Computed values

## Mn4AuGaN2 in P-6m2, 197Au Mössbauer spectrum
DFT-r2SCAN results
quadrupolar splitting for Au: -0.92 mm/s
V_zz at the Au nucleus: -7.86 ×10²¹ V/m²
electric field gradient asymmetry η at the gold nucleus: 0.78

## IrNbZr2 in P4/mmm, 193Ir Mössbauer resonance
DFT-r2SCAN results
quadrupolar splitting for Ir: 4.24 mm/s
V_zz at the Ir nucleus: 27.5 ×10²¹ V/m²
electric field gradient asymmetry η at the iridium nucleus: 0.00

## HgAu2K6O in C2/m, 197Au Mössbauer resonance
DFT-r2SCAN results
quadrupolar splitting for Au: -1.20 mm/s
V_zz at the Au nucleus: -10.8 ×10²¹ V/m²
electric field gradient asymmetry η at the gold nucleus: 0.51

## Al5PdIrSr in Imm2, 193Ir Mössbauer resonance
DFT-r2SCAN results
quadrupolar splitting for Ir: -0.46 mm/s
V_zz at the Ir nucleus: -2.71 ×10²¹ V/m²
electric field gradient asymmetry η at the iridium nucleus: 0.80

## AlZnIr2Ca2 in Ibam, 193Ir Mössbauer resonance
DFT-r2SCAN results
quadrupolar splitting for Ir: 0.53 mm/s
V_zz at the Ir nucleus: 3.11 ×10²¹ V/m²
electric field gradient asymmetry η at the iridium nucleus: 0.82

## Rb2CuAuBr6 in I4/mmm, 197Au Mössbauer spectrum
r²SCAN+rVV10 results
quadrupolar splitting for Au: 0.08 mm/s
V_zz at the Au nucleus: 0.80 ×10²¹ V/m²
electric field gradient asymmetry η at the gold nucleus: 0.00

## NiAuO2 in P63/mmc, 197Au Mössbauer spectrum
DFT-r2SCAN results
quadrupolar splitting for Au: -2.87 mm/s
V_zz at the Au nucleus: -27.1 ×10²¹ V/m²
electric field gradient asymmetry η at the gold nucleus: 0.00

## Zn4Au2Ni in I4/mmm, 197Au Mössbauer resonance
DFT-r2SCAN results
quadrupolar splitting for Au: -0.60 mm/s
V_zz at the Au nucleus: -5.65 ×10²¹ V/m²
electric field gradient asymmetry η at the gold nucleus: 0.00

## Cu2AuGe4 in C2/m, 197Au Mössbauer spectrum
DFT-r2SCAN results
quadrupolar splitting for Au: -1.46 mm/s
V_zz at the Au nucleus: -13.7 ×10²¹ V/m²
electric field gradient asymmetry η at the gold nucleus: 0.06

## Au2Pd5Mn in I4/mmm, 197Au Mössbauer resonance
DFT-r2SCAN results
quadrupolar splitting for Au: 1.02 mm/s
V_zz at the Au nucleus: 9.43 ×10²¹ V/m²
electric field gradient asymmetry η at the gold nucleus: 0.36

## Ca12Au6Al in Im-3, 197Au Mössbauer spectrum
DFT-r2SCAN results
quadrupolar splitting for Au: 2.15 mm/s
V_zz at the Au nucleus: 19.6 ×10²¹ V/m²
electric field gradient asymmetry η at the gold nucleus: 0.46

## Au2Ca6P in P21/c, 197Au Mössbauer resonance
DFT-r2SCAN results
quadrupolar splitting for Au: 1.76 mm/s
V_zz at the Au nucleus: 15.9 ×10²¹ V/m²
electric field gradient asymmetry η at the gold nucleus: 0.50

## Al4Ir2RuLa in R-3m, 193Ir Mössbauer resonance
DFT-r2SCAN results
quadrupolar splitting for Ir: -0.38 mm/s
V_zz at the Ir nucleus: -2.46 ×10²¹ V/m²
electric field gradient asymmetry η at the iridium nucleus: 0.00

## Sn3Au2Ba2 in Cmcm, 197Au Mössbauer resonance
DFT-r2SCAN results
quadrupolar splitting for Au: -1.35 mm/s
V_zz at the Au nucleus: -11.1 ×10²¹ V/m²
electric field gradient asymmetry η at the gold nucleus: 0.95

## CdAuCa in Pnma, 197Au Mössbauer resonance
DFT-r2SCAN results
quadrupolar splitting for Au: 2.35 mm/s
V_zz at the Au nucleus: 19.5 ×10²¹ V/m²
electric field gradient asymmetry η at the gold nucleus: 0.95

## AuRb3H6 in I4/mmm, 197Au Mössbauer resonance
DFT-r2SCAN results
quadrupolar splitting for Au: 8.71 mm/s
V_zz at the Au nucleus: 82.2 ×10²¹ V/m²
electric field gradient asymmetry η at the gold nucleus: 0.00